DFT results

ScMn3Rh3P4 (#187); OFR2; net magnetic moment: 0.3 μB/atom
UHg2 (P6/mmm), (10-10) surface, 17.6 Å film; HSE06; net magnetic moment: 1.2 μB/atom
FeIr2 (#164), (11-20) surface, 6.7 Å slab; r2SCAN; net magnetic moment: 1.2 μB/atom
MnCo3 (#139), (100) surface, 3.5 Å slab; HSEsol; net magnetic moment: 2.5 μB/atom
AgCuF6 (#148), (10-10) surface, 6.1 Å slab; optPBE-vdW; net magnetic moment: 0.1 μB/atom
Mn2Pt5Zn, (100) film, about 8 Å thick ({110} on the underlying cubic axes), with Fe for the outermost Mn; r2SCAN; net magnetic moment: 1.1 μB/atom
MnZn2N3 (#36), (100) surface, 14.1 Å slab; r2SCAN (remark: not the ground state); net magnetic moment: 0.3 μB/atom
KRuPb2O6 (#14), (010) surface, 12.5 Å slab; HSE06; net magnetic moment: 0.2 μB/atom
MnFeAl2, (110) film, about 8 Å thick, with Ti for the outermost Al; r2SCAN (remark: doubtful); net magnetic moment: 1.1 μB/atom
MoFe4 (#2); SOGGA; net magnetic moment: 1.7 μB/atom
BaOsF6 (#148); PBEsol; net magnetic moment: 0.2 μB/atom
YAuSi, (001)-oriented slab, around 12 Å in thickness, indices relative to the ordered structure's axes, outermost Y exchanged for Gd; HSE06; net magnetic moment: 0.8 μB/atom
Co2V2O7 (C2/m); r2SCAN; net magnetic moment: 0.5 μB/atom
VNbO4 (I41/a); PBEsol; net magnetic moment: 0.3 μB/atom
1T-VSe2 (P-3m1); LDA; net magnetic moment: 0.2 μB/atom
Fe5Co6Si (Immm), (001) surface, 17.7 Å film; HSE12s; net magnetic moment: 2.2 μB/atom
YS, (001) film, about 11 Å thick, with Gd for the outermost Y; PBEsol; net magnetic moment: 1.7 μB/atom
RhNiCu4 (#123), (110) surface, 5.4 Å slab; mBEEF; net magnetic moment: 0.3 μB/atom
Zr3VS8 (#166), 2D form, 1 layer thick; PBEsol; net magnetic moment: 0.1 μB/atom
MnCo2Ni4Pt (#42); MGGAC; net magnetic moment: 1.3 μB/atom
MnSeF (P3m1), sheet, 1 layer; r2SCAN+rVV10; net magnetic moment: 1.3 μB/atom
MnFe (#187), (11-20) surface, 4.9 Å slab; N12 (remark: doubtful); net magnetic moment: 1.0 μB/atom
SrAgVTe3 (#11); optPBE-vdW; net magnetic moment: 0.3 μB/atom
Ru3Co2Ni (#156), (11-20) surface, 7.9 Å slab; PBEsol; net magnetic moment: 0.7 μB/atom